First-principles data

Compound  System  Functional  Remark  Result
gaseous HfF4(OH2)  name: aquatetrafluorohafnium  ωB97M-V//ωB97X-D3(BJ)  not checked against measurements; DFT may falsely share the charge between the ion's pieces  AIE (cation is a loosely bound fragment complex) 11.95 eV
gaseous LaBr3  name: lanthanum tribromide  CCSD(T)//ωB97X-D3(BJ)  not checked against measurements  AIE 9.55 eV; EA_vert 1.56 eV; AEA 1.71 eV; vertical detachment energy (VDE) of the anion 1.77 eV